DFT results

BaNi3Zn2 (P6/mmm, hexagonal) was studied in hybrid DFT (HSE06), where its lowest optical phonon at the zone centre (negative if imaginary) equals 21.64 cm⁻¹.
Zr2S3Se (Pm) was studied in rVV10, where its lowest optical phonon at the zone centre (negative if imaginary) equals 64.02 cm⁻¹.